Calculated properties

MS-B86bl predicts that the (110) InSn₂Se₄ surface (I-42d) (10.4 Å thick) has an electronic DOS in a window of about ±0.2 eV centered on the Fermi energy of 0.395 states/eV per atom.